{"formula": "BaSrFeH6", "sg": "F-43m", "xc": "DFT-LDA", "atomic volume [Å3/atom]": 11.8}
{"formula": "GeSi5", "sg": "C2/m", "case": "uniaxial [010] strain of -3%", "xc": "MACE-MPA-0 (machine-learned potential)", "atomic volume [Å3/atom]": 20.6}